Calculated properties

crystal  space group  system  theory  remark  result
clean gold (111) surface  -  ordered monolayer of the phosphonic acid C10H6F17O3P (R-PO(OH)2 → RPO3* + H2, R = 1H,1H,2H,2H-perfluorodecyl), grafting density 2.29 molecules/nm², 1 per simulation cell  rev-vdW-DF2  without the herringbone reconstruction  number of gauche bonds in the tails 0 per cell; mean number of bonds to the surface 3 per molecule; mean bond length from the molecule's O to the surface's Au 2.15 Å
NH3-promoted aqueous hydrolysis of the Si–O bond in the borosilicate glass model cluster Si(OH)3–OB(OH)2  -  3 added explicit waters, c(etchant) = 1 mol/L, along the associative path  ωB97M-V/SMD//B3LYP-D4  this method missed its lab check  Gibbs energy of the reactant complex relative to the separated reactants (25 °C) 11.5 kJ/mol; Gibbs energy of the first transition state relative to the separated reactants (Si-O forms and H transfer, 25 °C) 45.5 kJ/mol; Gibbs energy of the intermediate relative to the separated reactants (adduct, 25 °C) 30.1 kJ/mol; Gibbs energy of the second transition state relative to the separated reactants (Si-O breaks, 25 °C) 53.5 kJ/mol; Gibbs energy of the product complex relative to the separated reactants (25 °C) 14.5 kJ/mol
perovskite SrTiO3 with 2 Sr replaced by Na and 2 Ti by Nb in a supercell of 8 formula units  -  single stress-free SQS, space group P1, pseudocubic axes a ≤ b ≤ c, single-domain response at 0 K and constant strain  GGA-PBEsol  the same calculation in r2SCAN+rVV10 missed its lab check; a very soft mode makes the permittivity uncertain along one axis; functionals give different space groups; the cell is polar, so this may be a frozen ferroelectric's response; omits the quantum motion that keeps real SrTiO3 non-polar  mean static permittivity 176; static permittivity along a 260; static permittivity along b 82.7; static permittivity along c 186
Ge substituting for Al at the (211) twin boundary in θ-CuAl2  -  substituting on the most compressed Al site, one solute atom per 0.74 nm²  r²SCAN  not checked against measurements  segregation energy from a substitutional site in bulk CuAl2 (negative if bound) -0.02 eV
clean anatase TiO2(101)  -  Si atom (bonded to H and 3 C) of intact adsorbed SiHMe3, θ = 0.86 nm⁻²  r²SCAN on r²SCAN+rVV10 geometries  -  Bader charge of Si (ground state) 2.77 e; Bader charge of Si (with the core hole, counting its charge) 1.79 e; adsorbate's gain of Bader electrons with the core hole (which overstates the charge transfer) 0.10
gaseous Si(NCO)  -  name: (isocyanato)silicon  binary-encounter-Bethe (BEB) theory on G0W0 levels//ωB97X-D3(BJ)  this method missed its lab check  peak total electron-impact ionization cross section 8.29 Å²
CoAl  Pm-3m  antisite disorder, S = 0.51, where S = 1 is full order and S = 0 a random alloy, magnetic moments started ferromagnetic  GGA-PBEsol  a cell changed shape, which a film might not allow  typical distance from Al to the nearest Al 2.57 Å; typical distance from Al to the nearest Co 2.38 Å; typical distance from Co to the nearest Co 2.47 Å
pristine Rh(111)  -  band of the bend of CH bonded to two C and Rh (the 5th highest in wavenumber of 6 such; 2 modes per cell) at the reacting site after the step RuCp2 → Ru(C5H5)* + C5H5*, supercell cross-section 1.0 nm²  r²SCAN+rVV10  such values missed their lab check in r2SCAN+rVV10; the product may have lower forms  harmonic wavenumber of the band's lowest mode 888 cm-1; harmonic wavenumber of the band's highest mode 893 cm-1